According to ωB97M(2)//PBE0-D3(BJ), the gas-phase reaction SiF2(CH3)2 → SiF2CH2 + CH4 (remark: not checked against measurements) has a reaction enthalpy Δ_rH at T = 298 K of 284.0 kJ/mol.
According to r2SCAN-D4//PBE0-D3(BJ), the gas-phase reaction Hhfac → hfac + H (Hhfac: hexafluoroacetylacetone (enol), hfac: hexafluoroacetylacetonate) (remark: not checked against measurements) has a reaction enthalpy Δ_rH at T = 298 K of 408.4 kJ/mol.
According to ωB97M(2)//PBE0-D3(BJ), the gas-phase reaction CH3CHCHCCH → CH2CCHCCH + H2 (remark: not checked against measurements) has a reaction enthalpy Δ_rH at T = 298 K of 187.9 kJ/mol.
At the PBE0-D3(BJ)//ωB97X-D3(BJ) level, the gas-phase insertion WH2Cp2 + SiH2 → WH(SiH3)Cp2 (remark: the same calculation in ωB97M-V missed its lab check on transition metals' reaction enthalpies) shows an enthalpy change of the reaction at 298 K of -278.0 kJ/mol.
According to ωB97M-V//PBE0-D3(BJ), the gas-phase reaction Cu(thd)2 + NH3 → Cu(NH2)(thd) + Hthd (thd: 2,2,6,6-tetramethyl-3,5-heptanedionato) (remark: not checked against measurements) has a reaction enthalpy ΔH_r at T = 298 K of 112.3 kJ/mol, a Δ_rG (298 K, 1 bar) of 95 kJ/mol, a Δ_rG (500 K, 1 bar) of 81 kJ/mol and a Δ_rG (700 K, 1 bar) of 66 kJ/mol.
According to ωB97M-V//PBE0-D3(BJ), the gas-phase reaction Te(tBu)2 → TeH(tBu) + Me2C=CH2 (remark: not checked against measurements) has a reaction enthalpy ΔH_r at T = 298 K of 71.8 kJ/mol, a Δ_rG (298 K, 1 bar) of 15 kJ/mol, a Δ_rG (500 K, 1 bar) of -25 kJ/mol and a Δ_rG (700 K, 1 bar) of -65 kJ/mol.
According to PBE0-D3(BJ)//ωB97X-D3(BJ), the gas-phase ligand exchange SiCl4 + Al(N(CH3)2)3 → SiCl3N(CH3)2 + Al(N(CH3)2)2Cl (remark: not checked against measurements) has an enthalpy change of the reaction at 298 K of -73.0 kJ/mol.
At the ωB97M(2)//PBE0-D3(BJ) level, the gas-phase reaction Mn(acac)2 + H2O → Mn(OH)(acac) + Hacac (acac: acetylacetonato) (remark: not checked against measurements) shows a reaction enthalpy ΔH_r at T = 298 K of 108.7 kJ/mol.